V2W [P-3m1]; DFT-r2SCAN; volume: 14.1 A^3/atom
rhombohedral PtNi2Ge4 [R-3m]; DFT-HSE06; elastic stiffness c33: 286.9 GPa; elastic stiffness c44: 59.64 GPa; Voigt-Reuss-Hill Poisson ratio ν_VRH: 0.334; longitudinal wave velocity of the polycrystalline aggregate: 4.761 km s⁻¹; aggregate shear-wave velocity VS: 2.378 km s⁻¹; Debye temperature (elastic): 320.9 K